Cs₂AgGdBr₆ (space group No. 225)
functional: r²SCAN+rVV10
depth of the other spin channel's band edge below the valence band maximum: 0.05 eV
absolute difference between majority- and minority-spin CBM energies: 0.89 eV

LiNpSn₂Cl₈ (space group No. 2)
functional: r²SCAN+U
depth of the other spin channel's band edge below the valence band maximum: 0.76 eV
absolute difference between majority- and minority-spin CBM energies: 0.23 eV

FePaF₆ (space group No. 71)
functional: r²SCAN+U
depth of the other spin channel's band edge below the valence band maximum: 1.35 eV
absolute difference between majority- and minority-spin CBM energies: 0.04 eV

Rb₂NaUBr₆ (space group No. 14)
functional: r²SCAN+U
depth of the other spin channel's band edge below the valence band maximum: 2.58 eV
absolute difference between majority- and minority-spin CBM energies: 0.16 eV